Calculated properties

We ran DFT-HSE06 on a (110) slab of Cu3RuY4 (P4/mmm, no. 123) (film thickness 12.0 Å) and found that its average DOS within approximately ±0.2 eV of the Fermi level is 0.710 states/eV per atom.

When a (100) slab of NiRuTi2Ge2 (Pmn2_1, no. 31) (film thickness 11.4 Å) is calculated with DFT-HSE06, the average DOS within approximately ±0.2 eV of the Fermi level is 0.507 states/eV per atom.

When a (010) slab of Cu4Ru2La3 (C2/m, no. 12) (film thickness 4.2 Å) is calculated with vdW-DF3-opt2, the average DOS within approximately ±0.2 eV of the Fermi level is 0.758 states/eV per atom.

When a (010) slab of Ga8Cu3Pd2 (Cmmm, no. 65) (film thickness 6.1 Å) is calculated with DFT-r2SCAN (remark: doubtful), the average DOS within approximately ±0.2 eV of the Fermi level is 0.467 states/eV per atom.

We ran DFT-PBEsol on the (100) surface of Sr2In3 (Fdd2) (5.6 Å film) and found that its average DOS within approximately ±0.2 eV of the Fermi level is 0.782 states/eV per atom.

We ran DFT-r2SCAN on a (010) film of Al2Ni2CoTi (around 12 Å in thickness, indices relative to the ordered structure's axes) and found that its average DOS within approximately ±0.2 eV of the Fermi level is 0.472 states/eV per atom.

When SnCu2Sc2 (P4/mbm, no. 127) is calculated with N12, the average DOS within approximately ±0.2 eV of the Fermi level is 0.550 states/eV per atom.

We ran r²SCAN+D3(BJ)-ATM on a (110) slab of GaPdY2 (Fm-3m, no. 225) (film thickness 12.4 Å) and found that its average DOS within approximately ±0.2 eV of the Fermi level is 0.719 states/eV per atom.